Calculated properties

We ran GAM on a sheet of AgNCO in P21/m (1 layer) and found that its hole effective mass (harmonic mean over directions) is 1.204 m₀.